{"compound": "the gas-phase reaction [B(NCO)3]2 → 2 B(NCO)3", "method": "r²SCAN-D4//PBE0-D3(BJ)", "remark": "not checked against measurements; the dimer is a loose pair", "dissociation enthalpy ΔH at 298 K [kJ mol⁻¹]": 19.8}
{"compound": "gas-phase reaction [InCl2Br]2 → 2 InCl2Br", "method": "CCSD(T)//PBE0-D3(BJ)", "dissociation enthalpy ΔH at 298 K [kJ mol⁻¹]": 124.3}
{"compound": "gas-phase reaction [La(iPr)3]2 → 2 La(iPr)3", "method": "ωB97M(2)//PBE0-D3(BJ)", "remark": "not checked against measurements", "dissociation enthalpy ΔH at 298 K [kJ mol⁻¹]": 170.6}
{"compound": "gas-phase reaction [BCl2(OiPr)]2 → 2 BCl2(OiPr)", "method": "ωB97M-V//PBE0-D3(BJ)", "remark": "not checked against measurements", "dissociation enthalpy ΔH at 298 K [kJ mol⁻¹]": 46.6, "Δ_rG (298 K, 1 bar) [kJ mol⁻¹]": -24, "Δ_rG (500 K, 1 bar) [kJ mol⁻¹]": -72, "Δ_rG (700 K, 1 bar) [kJ mol⁻¹]": -119}
{"compound": "the gas-phase reaction [In(SH)3]2 → 2 In(SH)3", "method": "r²SCAN-D4//PBE0-D3(BJ)", "remark": "not checked against measurements", "dissociation enthalpy ΔH at 298 K [kJ mol⁻¹]": 115.5}
{"compound": "the gas-phase reaction [Ta(NH2)5]2 → 2 Ta(NH2)5", "method": "r²SCAN-D4//PBE0-D3(BJ)", "remark": "not checked against measurements", "dissociation enthalpy ΔH at 298 K [kJ mol⁻¹]": 122.4}
{"compound": "the gas-phase reaction [ZnCl(OEt)]2 → 2 ZnCl(OEt)", "method": "ωB97M(2)//PBE0-D3(BJ)", "remark": "not checked against measurements", "dissociation enthalpy ΔH at 298 K [kJ mol⁻¹]": 191.7}
{"compound": "gas-phase reaction [ZnH(OiPr)]2 → 2 ZnH(OiPr)", "method": "r²SCAN-D4//PBE0-D3(BJ)", "remark": "not checked against measurements", "dissociation enthalpy ΔH at 298 K [kJ mol⁻¹]": 164.9}